Simulation summary

We ran r²SCAN on the intermetallic Pd₅Ag (010) surface in Cmmm (5.9 Å thick layer) and found that its mean nearest-neighbour distance is 2.767 Å, its slab thickness between the outermost nuclei is 3.936 Å and its shortest interatomic distance is 2.761 Å.
We ran HSE06@PBE on a free-standing 2D crystal of CdCl2-type CdBr₂ (layer number N = 1) and found that its ionization potential is 8.0 eV.
We ran HSE on intermetallic La₂Pd₅Zn₂ in P4/mmm and found that its density of states N(E) averaged over approximately E_F ± 0.4 eV is 0.389 states/eV per atom.
We ran BLYP on intermetallic Hf₆RhSn₂ in P-62m and found that its density of states N(E) averaged over approximately E_F ± 0.4 eV is 0.869 states/eV per atom.
When IrCo2Al in P4/mmm is calculated with MACE-MPA-0 (machine-learned potential) (remark: doubtful: it relaxed to a cell whose proportions differ from the given one's by over 8%), the B_0 is 192 GPa.
When the (010) facet of titanium gallium fluoride (TiGa₂F₈) in C2/m (6.9 Å thick layer) is calculated with PET-MAD-S 1.6 (machine-learned potential), the γ_surf is 0.3 J m⁻².
We ran MACE-MPA-0 (machine-learned potential) on the (110) facet of barium titanium selenide (Ba₂Ti₃Se₈) in C2/m (13.2 Å thick layer) and found that its γ_surf is 0.2 J m⁻².
We ran r2SCAN-L on intermetallic LaAgGa₆ in P4/mmm and found that its density of states N(E) averaged over approximately E_F ± 0.4 eV is 0.273 states/eV per atom.
We ran GGA-PBEsol on LaRh2Zn5 in Immm and found that its E_f is -0.4 eV atom⁻¹.
We ran optB88-vdW on a neutral Ga-on-Ba antisite defect (Ga_Ba) in intermetallic BaGa in P6₃/mmc (supercell of 24 atoms) (remark: doubtful) and found that its density of states N(E) averaged over approximately E_F ± 0.4 eV is 0.788 states/eV per atom.
When an In substitutional on Pd (In_Pd) (site 1 of 4) in intermetallic Pd₉CuSn₂ in P4/mmm (1/18 substitution) is calculated with GGA-PBEsol, the density of states N(E) averaged over approximately E_F ± 0.4 eV is 0.668 states/eV per atom.
When the Cs₂TiBr₅I (100) surface in I4mm (7.7 Å thick layer) is calculated with r²SCAN, the calculated lowest direct bandgap is 1.691 eV.
When an Ag substitutional on Cu (Ag_Cu) in lutetium copper oxide (LuCu₆O₈) in Fm-3m (Ag doping level: 16.7%) is calculated with SCAN, the density of states N(E) averaged over approximately E_F ± 0.4 eV is 0.433 states/eV per atom.
When intermetallic Hf₂IrCo₂ in P4/mbm is calculated with r²SCAN, the unit-cell parameter a is 6.671 Å, the c is 3.377 Å, the density is 14.74 g/cm^3, the mean nearest-neighbour distance is 2.417 Å and the shortest interatomic distance is 2.187 Å.
We ran HSE on the (010) surface of PdAu4Al in Amm2 (6.0 Å film) (remark: doubtful) and found that its electron work function is 4.7 eV.
We ran GGA-PBEsol on a neutral Ga-on-N antisite defect (Ga_N) in scandium gallium nitride (Sc₃GaN) in Pm-3m (35-atom cell, μ_i = μ_i(pure element)) and found that its energy of formation is 8.0 eV.
When a neutral Fe-on-Pt antisite defect (Fe_Pt) in intermetallic FeRh₂Pt in P4/mmm (supercell of 32 atoms) is calculated with r2SCAN+rVV10, the density of states N(E) averaged over approximately E_F ± 0.4 eV is 0.761 states/eV per atom, the spin polarization near the Fermi level is 4.02 %, the total spin magnetic moment of the cell is 37.34 Bohr magnetons and the largest on-site spin moment is 3.437 Bohr magnetons.
We ran HSE on a neutral Sc-on-Rh antisite in Sc3Rh2PdGa3 in P31m (27-atom cell, from the pure elements) (remark: doubtful: it includes the strain energy of another functional's geometry) and found that its energy of formation is 2.7 eV.
We ran r2SCAN+SOC on the intermetallic Ba₂Sr₆Ca (100) surface in C2/m (18.7 Å thick layer) (remark: doubtful: it includes the strain energy of another functional's geometry) and found that its γ_surf is 0.4 J m⁻².
When a neutral O vacancy (next to 2 Al) in LaAlGeO5 in C2/c (32-atom cell, from the pure elements) is calculated with LDA (remark: doubtful: it includes the strain energy of another functional's geometry), the energy of formation is 7.1 eV.
We ran HSE on the (100) surface of VCr7 in I4/mmm (6.0 Å film) (remark: doubtful: it includes the strain energy of another functional's geometry) and found that its γ_surf is 3.8 J m⁻².
We ran r²SCAN on Cr at a substitutional site (Cr_Ni) in face-centered cubic Ni (1/27 substitution) and found that its substitution energy E_sub is 0.3 eV.
We ran r²SCAN on a Zr substitutional on vanadium (Zr_V) in cesium vanadium nitride (CsVN₂) in Fd-3m (1/8 substitution) (remark: doubtful) and found that its total spin magnetic moment of the cell is 0.183 Bohr magnetons and its largest on-site spin moment is 0.014 Bohr magnetons.
We ran HSE on the (11-20) facet of tantalum molybdenum carbide (TaMo₂C) in P6₃/mmc (6.0 Å thick layer) and found that its calculated E_gap is 0.0 eV.